With DFT (LDA), we obtain for LaGeSi in P-3m1 a calculated energy gap of 0.00 eV.

Calculations on Li2WO3(TeO3) in R3, rhombohedral with DFT-HSE06 yield a calculated energy gap of 4.48 eV.

Calculations on Zn3Ge2Te5 in P3m1, trigonal with DFT-HSE06 yield a calculated energy gap of 1.56 eV.

With DFT-HSE06, we obtain for SrZrN2 in P4/nmm, tetragonal a calculated energy gap of 2.31 eV.

With DFT-HSE06, we obtain for TlGeCl3 in P2_1/m, monoclinic a calculated energy gap of 3.98 eV.

With r2SCAN+D4, we obtain for tetradymite-type Hf2PTe2 in R-3m, rhombohedral a calculated energy gap of 0.00 eV.

Calculations on CuZnTlP4 in I-4m2, tetragonal with DFT-HSE06 yield a calculated energy gap of 0.00 eV.

With r2SCAN+rVV10, we obtain for LuScAs2 in R-3m, rhombohedral a calculated energy gap of 0.00 eV.

With DFT-HSE06, we obtain for GaN a calculated energy gap of 3.21 eV. Measurements on it find a band gap of 3.42 eV (wurtzite).

With DFT-HSE06, we obtain for SbBO4 in I-4, tetragonal a calculated energy gap of 4.69 eV.

Calculations on Li3ZnSbO5 in Cm, monoclinic with DFT-HSE06 yield a calculated energy gap of 3.02 eV.

With DFT-HSE06, we obtain for Ti3Sn4Ge2F24 in P2_1/c, monoclinic a calculated energy gap of 3.98 eV.